compound; symmetry; case; theory; remark; result
TaNb3Co8; R3m; +2% biaxial strain in the (0001) plane; GGA-PBE; doubtful; energy relative to the unstrained structure 12.90 meV/atom
Pb3CdTe4 (lead cadmium telluride); #166; -; LAK; -; calculated smallest direct gap 1.239 eV